| Compound | Symmetry | Method | 5d-projected electron count per Pr site in the occupied bands | Occupied Pr 5d band center relative to the valence band maximum [eV] | 3d-projected electron count per Mn site in the occupied bands | Occupied Mn 3d band center relative to the valence band maximum [eV] | 5s-projected electron count per Sb site in the occupied bands | Occupied Sb 5s band center relative to the valence band maximum [eV] |
|---|---|---|---|---|---|---|---|---|
| rhombohedral Pr$_3$Mn$_2$Sb$_3$O$_{14}$ | R$\bar{3}$m, no. 166 | r2SCAN+U | 1.2 | -3.97 | 5.1 | -2.71 | 0.7 | -9.42 |